Calculated properties

SrMgGaGe2 (space group I-4m2), (100) surface, 8.6 Å film / DFT-PBEsol / theoretical VBM–CBM gap: 0.0 eV
Mg3Rh3Ge (space group R-3m) / OFR2 / density of states within about 0.4 eV of the Fermi energy: 0.224 states/eV per atom